hydroxylated (010) surface of β-Ga$_2$O$_3$ with OH densities of 5.8 nm⁻² (terminal) and 5.8 nm⁻² (bridging), Cl atom (in ClMoO2; bonded to Mo) of the adsorbed product of the step O-H* + MoO2Cl2 → O-MoO2Cl* + HCl, at a coverage of 0.73/nm² by r²SCAN ΔSCF on r²SCAN+rVV10 geometries (remark: not checked against measurements; the product may have lower forms) → Cl 2p3/2 XPS chemical shift referenced to the Cl atom bonded to Mo in the free MoO$_2$Cl$_2$ molecule -2.39 eV, Cl 2p3/2 initial-state shift vs. Mo-bound Cl in MoO$_2$Cl$_2$(g) -1.23 eV, final-state effect on the Cl 2p3/2 core-electron binding energy shift from Cl bonded to Mo in gaseous MoO$_2$Cl$_2$ -1.16 eV